Q: What does ωB97M-V//ωB97X-D3(BJ) give for gaseous WCp⁺ (cation of: (cyclopentadienyl)tungsten) (remark: a ground state's spin is unsure; the ion may have a lower form)?
A: The ground-state spin multiplicity is 5.

Task: estimate the ωB97M-V//ωB97X-D3(BJ) result for gaseous Mo(CO)(CNMe)⁺ (cation of: carbonyl(methyl isocyanide)molybdenum).
Answer: ground-state spin multiplicity 6

Q: What does ωB97M-V//ωB97X-D3(BJ) give for gaseous InMeF⁻ (anion of: fluoro(methyl)indium)?
A: The ground-state spin multiplicity is 1.

Q: What does ωB97M-V//ωB97X-D3(BJ) give for gaseous RuH(PF3)2⁺ (cation of: hydridobis(trifluorophosphine)ruthenium)?
A: The ground-state spin multiplicity is 1.

Q: What does ωB97M-V//PBE0-D3(BJ) give for gaseous ReCp(CO)2(PH3)?
A: The ground-state spin multiplicity is 1.

Task: estimate the ωB97M-V//PBE0-D3(BJ) result for gaseous CoCl2(CO) (remark: a ground state's spin is unsure).
Answer: ground-state spin multiplicity 4

Q: What does ωB97M-V//ωB97X-D3(BJ) give for gaseous Ru(allyl)2⁺ (cation of: bis(allyl)ruthenium)?
A: The ground-state spin multiplicity is 2.

Task: estimate the ωB97M-V//ωB97X-D3(BJ) result for gaseous RuCpH(CO)⁺ (cation of: carbonyl(cyclopentadienyl)hydridoruthenium).
Answer: ground-state spin multiplicity 2

Task: estimate the ωB97M-V//PBE0-D3(BJ) result for gaseous Ir(iPr-amd)(chd) (chd: 1,3-cyclohexadiene, iPr-amd: N,N'-diisopropylacetamidinato).
Answer: ground-state spin multiplicity 1

Q: What does ωB97M-V//ωB97X-D3(BJ) give for gaseous Fe(C4H6) (name: (butadiene)iron)?
A: The ground-state spin multiplicity is 5.

Q: What does ωB97M-V//ωB97X-D3(BJ) give for gaseous VBr3⁺ (cation of: vanadium tribromide)?
A: The ground-state spin multiplicity is 2.

Task: estimate the ωB97M-V//ωB97X-D3(BJ) result for gaseous Ir(dmae) (name: (2-dimethylaminoethoxo)iridium).
Answer: ground-state spin multiplicity 1

Task: estimate the ωB97M-V//ωB97X-D3(BJ) result for gaseous Cu(CO)3⁻ (anion of: tricarbonylcopper).
Answer: ground-state spin multiplicity 1

Q: What does ωB97M-V//ωB97X-D3(BJ) give for gaseous MoCp(NH2) (name: amido(cyclopentadienyl)molybdenum)?
A: The ground-state spin multiplicity is 3.

Q: What does ωB97M-V//ωB97X-D3(BJ) give for gaseous AlCl(NH2)⁺ (cation of: amidochloroaluminium)?
A: The ground-state spin multiplicity is 1.

Task: estimate the ωB97M-V//ωB97X-D3(BJ) result for gaseous HfCp(OMe) (name: (cyclopentadienyl)(methoxo)hafnium) (remark: spin-contaminated).
Answer: ground-state spin multiplicity 1